The reaction C4H4N* + H* → pyrrole at a full inhibitor layer of pyrrole (bound by pyrrole + OH* → C4H4N* + H2O; 3.3 per nm²) on amorphous HfO2 with 6.7 OH per 100 Å² of surface (1.19 nm² cell) was studied in transition-state theory on rev-vdW-DF2//r2SCAN+rVV10 (remark: r2SCAN+rVV10 missed its lab check on layers' densities and losses; one patch of a glass that a learned potential made), where its Arrhenius activation energy of the forward reaction at 250 °C equals 0.38 eV, its decadic logarithm of the rate constant for the forward step in s⁻¹ at 250 °C equals 9.2, its log kb (base 10, backward reaction, s⁻¹) at 250 °C equals 11.1, its Ea for desorption of the gaseous product (Arrhenius, 250 °C) equals 0.57 eV and its decadic logarithm of the rate constant for release of the gaseous product from the surface in s⁻¹ at 250 °C equals 11.3.
The reaction O-[C3H9Si]* + Ru(EtCp)2 → O-Ru(EtCp)* + [C3H9Si]EtCp (Ru(EtCp)2 = bis(ethylcyclopentadienyl)ruthenium) at a full inhibitor layer of (dimethylamino)trimethylsilane (bound by SiMe3(NMe2) + H* → SiC3H9* + C2H7N; 3.4 per nm²) on Si(100)-(2×1):OH,H (one pair per dimer, OH confined to one side of the dimer row) (1.18 nm² cell, gas at 10 Pa) was studied in transition-state theory on HSE06-D3(BJ)//r2SCAN+rVV10 (remark: not checked against measurements; crowded by its periodic images; from a constrained structure, not a true saddle; with estimated vibrations), where its Arrhenius activation energy for reaction from the adsorbed state (250 °C) equals 6.92 eV and its decadic logarithm of the rate coefficient in s⁻¹ for reaction out of the adsorbed state at 250 °C equals -55.5.
Within r²SCAN, Ga on Zn's site in InGaZnO4 (space group P2/m) (Ga and Zn ordered in rows, charge +1) (remark: such values missed their lab check, which had only other elements) is found to have an initial-state In 3d core-level shift ΔEB with respect to the perfect crystal for the atom at 3.5 Å from the defect centre of 0.31 eV.
a Pca2_1 ZrO2 (010) slab in vacuum (6 cation layers) (polar axis c, with 4 H2O taken up on each face per 27 Å² cell) was studied in one-shot HSE06 on r2SCAN+rVV10 orbitals and geometries (remark: not checked against measurements; some molecules are loosely bound and turn easily; sensitive to the arrangement of H), where its ΔIP vs. bare film (bulk VBM reference, mean of both surfaces) equals -0.64 eV.
Within HSE06 + Boltzmann transport with a constant mean free path, La2Ni5C3 (space group P4/mbm) (r2SCAN structure) (remark: the same calculation in r2SCAN missed its lab check) is found to have a weak-field ordinary Hall coefficient at 295 K with the magnetic field along the a axis of 2.68 ×10⁻¹⁰ m³/C, an ordinary Hall resistivity per unit field ρH/B at 295 K for weak B along c (negative for electron-like conduction) of 49.0 ×10⁻¹⁰ m³/C and an orientation-averaged normal Hall coefficient at 295 K (low field, negative for n-type conduction) of 18.1 ×10⁻¹⁰ m³/C.
a neutral Co atom interacting with a neutral Ba atom in vacuum (lowest electronic state found, head-on collision, by centre-of-mass energy) was studied in scalar-relativistic PBE0 (remark: not checked against measurements), where its closest-approach distance at 1 eV equals 1.841 Å, its closest-approach distance at 3 eV equals 1.704 Å, its closest-approach distance at 10 eV equals 1.517 Å, its closest-approach distance at 30 eV equals 1.314 Å, its closest-approach distance at 100 eV equals 1.073 Å and its closest-approach distance at 300 eV equals 0.859 Å.
Within RPBE-D3//r2SCAN+rVV10, WF6 adsorbed on β-Si3N4(0001) with 6.0 NH2 and 6.0 NH per nm² (coverage 0.67 per nm², intact) (remark: not checked against measurements) is found to have an electronic adsorption energy ΔE_ads, exothermic negative of -0.74 eV.
the reaction Nb(CH3O)5* → Nb(CH3O)4* + CH3O* on Si-terminated NbSi2(10-12) was studied in optB88-vdW//rev-vdW-DF2 (remark: this method puts whole depositions too far uphill), where its ΔE_rxn (species adsorbed separately) equals -0.50 eV.
An O atom (bonded to 2 In and 2 Zn at 1.95 to 2.24 Å) in a-In-Zn-O (cation ratio In:Zn = 1:3) (defect-free, quenched sample 4) was studied in r2SCAN with semicore states (remark: such values missed their lab check; a learned potential made the glass), where its oxygen-17 quadrupolar coupling C_Q equals -1.58 MHz.
the dissociation of isolated MoS⁻ to the Mo⁻ + S limit was studied in ωB97M-V//ωB97X-D3(BJ) (remark: not checked against measurements), where its E_diss at 0 K equals 4.58 eV.
Within DFT-LDA, polar orthorhombic (Pca21) Hf0.5Zr0.5O2 with S on 3.12% of the anion sites (stress-free, one quasi-random Hf16Zr16O62S2 cell, uniform polarization reversal through the tetragonal structure) (remark: the same calculation in r2SCAN+rVV10 missed its lab check; the tetragonal structure is distorted; real films switch at far lower fields) is found to have a theoretical intrinsic coercivity from the steepest slope of the polarization-reversal path, forward of 16.1 MV/cm and a backward-switching intrinsic Ec, from the steepest gradient of the energy–polarization path of 16.9 MV/cm.
monoclinic (P21/c) ZrO2 with Sr on 3.12% of the cation sites and W on 3.12% of the cation sites (stress-free, one quasi-random Zr30SrWO64 cell) was studied in HSE, where its average clamped static dielectric constant equals 20.3, its smallest principal component of the clamped static dielectric tensor equals 16.7, its intermediate principal static dielectric constant at constant strain equals 21.1 and its largest principal static εr at constant strain equals 23.0.
Within r2SCAN+rVV10, dysprosium-doped tetragonal Hf0.5Zr0.5O2 (space group P42/nmc) with Dy on 18.8% of its cation sites and compensating vacancies on 4.69% of its O sites (stress-free, one quasi-random Hf13Zr13Dy6O61 cell) (remark: not checked against measurements; the tetragonal cell is distorted, and is tetragonal only on average; nearer to cubic than to tetragonal) is found to have a minimum pseudocubic lattice parameter of 5.130 Å, an intermediate pseudo-cubic cell parameter of 5.140 Å and a largest of the three pseudocubic cell lengths of 5.141 Å.
Within PBE0-D3(BJ), the gas-phase reaction Cu(acac)(CO) → Cu(acac) + CO (acac: acetylacetonato) is found to have a Cu-C bond length to the leaving ligand in the reactant of 1.765 Å, a total Wiberg-Mayer bond index to the leaving ligand of 0.75, a relaxed force constant of the bond that breaks of 277 N/m, a q_Bader(leaving ligand) in the reactant of -0.10 e and an electronic dissociation energy to unrelaxed fragments of 185 kJ mol⁻¹.
The (0001) facet of palladium silicide (Pd2Si) (space group P-62m) (outer planes as cut: Pd3Si/Pd3Si2/Pd3Si/Pd3Si2 at depths of 0.0/1.7/3.5/5.2 Å) was studied in r2SCAN+rVV10//rev-vdW-DF2 (remark: not checked against measurements), where its γ_surf (at mid-range chemical potentials) equals 2.01 J/m².
The etch step (*O)2SiF2 + HCl(g) + H2O(g) → (*O)SiClF2 + *OH + H2O(g) (HCl breaking the Si-O back bond, with H2O as the proton's relay; once the site has reacted with 1 HF) on hydroxylated α-cristobalite SiO2(101) with 4.9 single silanols per nm² (1.63 nm² cell) was studied in r2SCAN+rVV10 (remark: the saddle covers only a later part of the step; the saddle covers only part of the step), where its Si-Cl separation at the saddle point (bond formed in the reaction) equals 2.30 Å, its O-H distance at the transition state (a bond that the reaction forms, shorter of two) equals 1.01 Å, its O-H distance at the transition state (a bond that the reaction forms, longer of two) equals 1.76 Å, its r(Cl-H) at the TS, bond broken equals 2.02 Å, its r(O-H) at the TS, bond broken equals 1.00 Å and its r(Si-O) at the TS, bond broken equals 1.73 Å.